Formula	Space group	System	Theory	Substitution energy [eV]
Zr4Ni7Ge6 (zirconium nickel germanide)	No. 229	Ga_Ge defect, sublattice concentration 1/12	r²SCAN	0.1